According to r2SCAN ΔSCF on r2SCAN+rVV10 geometries, an O atom (bonded to H and C; donating an H bond to F) of intact adsorbed HCOOH on F-terminated amorphous HfO$_{2}$ (6.7 F nm⁻²) (coverage 0.84 × 10¹⁴ cm⁻²) (remark: its lab check passed, but had no case like this; one small patch, and a learned potential made the glass; the surface is metastable, as it has a lower form; at best metastable, as a reacted form is lower; a bond of the surface opens) has an initial-state contribution to the O 1s core-level shift relative to the substrate peak of 2.54 eV.